DFT results

compound	theory	remark	isochoric specific heat capacity from harmonic phonons at 100 K [J/g·K]	isochoric specific heat capacity from harmonic phonons at 150 K [J/g·K]	isochoric specific heat capacity from harmonic phonons at 200 K [J/g·K]	isochoric specific heat capacity from harmonic phonons at 250 K [J/g·K]	isochoric specific heat capacity from harmonic phonons at 300 K [J/g·K]	isochoric specific heat capacity from harmonic phonons at 400 K [J/g·K]
amorphous 53.3HfO₂·24.4SrO·11.1Al₂O₃·11.1BaO	r²SCAN+rVV10	a learned potential made the glass	0.151	0.216	0.266	0.303	0.330	0.366
a-In₁₂Ge₃₈Te₅₀	r²SCAN+rVV10	a learned potential made the glass	0.188	0.212	0.222	0.227	0.230	0.233